PET-MAD-S 1.6 (machine-learned potential) run on LuAgSSe [R-3m, rhombohedral], +3% isotropic strain within the (11-20) plane finished: strain energy per atom = 7.055 meV per atom, mean in-plane normal stress in the tension-positive convention = 1.696 GPa
PET-OMAD-S (machine-learned potential) run on PbS2 [I4/mcm, tetragonal], uniaxial strain ε = +1.2% along [100] finished: strain energy per atom = 0.444 meV per atom, uniaxial tensile stress (negative in compression) = 0.534 GPa
PBEsol run on Mg5S3Se2 [Cm], -1.2% biaxial strain in the (001) plane finished: strain energy per atom = 1.314 meV per atom, mean in-plane normal stress in the tension-positive convention = -0.738 GPa
PBEsol run on CdZn2In2O6 [R3m, rhombohedral], -1.5% isotropic strain within the (11-20) plane finished: strain energy per atom = 3.088 meV per atom, mean in-plane normal stress in the tension-positive convention = -2.428 GPa
SevenNet-0 (machine-learned potential) run on cubic Fe3O4, uniaxial strain ε = -1.5% along [001] finished: strain energy per atom = 0.619 meV per atom, uniaxial tensile stress (negative in compression) = -1.156 GPa
HSE06 run on Cu2SnTe3 [Imm2, orthorhombic], biaxially strained by +3% in the (010) plane, cell otherwise fixed finished: strain energy per atom = 17.13 meV per atom, mean in-plane normal stress in the tension-positive convention = 2.933 GPa
PBEsol run on Na3H2At [I4/mmm, tetragonal], +2% isotropic strain within the (001) plane finished: strain energy per atom = 2.523 meV per atom, mean in-plane normal stress in the tension-positive convention = 0.985 GPa
LDA run on SrHOI [P63mc], -3% biaxial strain in the (0001) plane finished: strain energy per atom = 11.75 meV per atom, mean in-plane normal stress in the tension-positive convention = -2.995 GPa
PBEsol+D3 run on chalcopyrite CuAlTe2, biaxially strained by -2.4% in the (001) plane, cell otherwise fixed finished: strain energy per atom = 13.09 meV per atom, mean in-plane normal stress in the tension-positive convention = -3.611 GPa
PBEsol run on pyrite-type GeN2 [Pa-3], +1% biaxial strain in the (001) plane finished: strain energy per atom = 3.017 meV per atom, mean in-plane normal stress in the tension-positive convention = 5.502 GPa
PBEsol run on GaAl2N3 [Immm], +0.75% biaxial strain in the (010) plane finished: strain energy per atom = 1.156 meV per atom, mean in-plane normal stress in the tension-positive convention = 3.114 GPa
r2SCAN run on Al6PAs5 [C222, orthorhombic], -1.5% isotropic strain within the (001) plane finished: strain energy per atom = 4.029 meV per atom, mean in-plane normal stress in the tension-positive convention = -1.942 GPa